First-principles data

With hybrid DFT (HSE06), we obtain for Sn on C's site next to interstitial H in C (Fd-3m) (in its lowest form at each charge) (remark: the pair may not be bound) a lowest principal elastic dipole moment at charge 0 (positive sign: defect expands the lattice) of 47.6 eV, an intermediate eigenvalue of the elastic dipole tensor in charge state 0 (positive for lattice expansion) of 56.3 eV and an elastic dipole tensor, max. principal value (q = 0, > 0 for expansion) of 82.0 eV. Calculations on one Kr atom in La₂Si₂O₇ with an amorphous structure (at one cell's bottleneck, in a ring of 5 La, 1 Si and 6 O atoms, centred 1.79 Å from the nearest atom of the undisturbed glass, closest contact Kr to O 2.61 Å) with rev-vdW-DF2 on r2SCAN+rVV10 geometries (remark: not checked against measurements; a learned potential made the glass; bonds of the glass change; the energy may include a settling of the glass; a lower path may be missing) yield an overall permeation barrier along the optimal minimum-energy path (MEP) through the glass, referenced to the isolated gas species of 3.69 eV and an activation energy for diffusion, from the most stable site to the top of the easiest path through the glass of 3.21 eV. Calculations on cyclo[CH2CH2CH2CH2CH2CH2] adsorbed on Rh(100) with rev-vdW-DF2 (remark: this method missed its lab check) yield an adsorption energy, with more negative values meaning stronger binding of -0.73 eV and a formation energy (reference species: CH₄(g), H₂(g)) of 3.08 eV. Calculations on a Ga atom (neighbours O at 1.87, 1.92, 1.94 and 2.09 Å; H at 1.78 Å; nearest metal Ga at 2.91 Å; 1.78 Å from the defect) at an O vacancy holding one H (charge +1; as H on metal; the missing O was bonded to 3 Ga; nearest metals Ga at 1.8 Å, Ga at 2.2 Å, Ga at 2.3 Å, Ga at 3.1 Å and Ga at 3.6 Å) in amorphous Ga2O3 with LAK ΔSCF on r2SCAN geometries (remark: not checked against measurements; a learned potential made the glass; without the cell's charged background, about 0.2 eV higher per unit of positive charge) yield a Ga 2p chemical shift in binding energy, referenced to the average of all Ga sites in the defect-free film of 0.37 eV. Calculations on the reaction AlH(Me-amd)* → Al(Me-amd)* + H* on Al-terminated NiAl(100) (Me-amd: N,N'-dimethylacetamidinate) with rev-vdW-DF2 yield a stretched Al-H bond length in the TS geometry (bond breaking) of 3.01 angstrom, a ν‡ (magnitude of the imaginary frequency, fixed slab) of 414 cm^-1, a Bader charge on the adsorbate in the transition state (net) of -2.64 e and a ΔE_ZPE‡ for the forward reaction of -0.06 eV. With PBEsol on HSE06 geometries, we obtain for Cl on O's site next to Ga on Al's site in alpha-Al2O3 (R-3c) (charge +2, spin 1/2, about C1 symmetry, nucleus: Cl with 3 Al at 2.14 to 2.27 Å and 1 Ga at 2.33 Å, part of the defect, 2.76 Å from the atom with the most spin) a ³⁵Cl quadrupole coupling constant of 13.8 MHz and a net spin within the atom's Voronoi cell of 0.009 electrons. With RPBE on r2SCAN+rVV10 geometries, we obtain for free-standing h-BN monolayer with one B vacancy and one Ta adatom, at 4% biaxial tensile strain (remark: the same calculation in r2SCAN+rVV10 missed its lab check) a depth of the deepest binding site below the free-atom energy (positive if bound) of 11.07 eV, a penetration transition-state energy vs. free atom of -10.60 eV, a relative energy of the deepest site (zero: adatom on pristine sheet) of -10.71 eV and an energy at the top of the pass-through path measured from the adatom state on the pristine monolayer of -10.25 eV. With r2SCAN+rVV10, we obtain for GaN(101̄0) (one NH₂ per top Ga, one H per top N) after HCl adsorption of 1.0 nm⁻² (in-plane supercell area: 0.99 nm2) a ⟨q_Bader⟩, added H, CN_N = 1 of 0.48 e and a mean bonded H-N interatomic distance, added H attached to 1 N of 1.047 angstrom.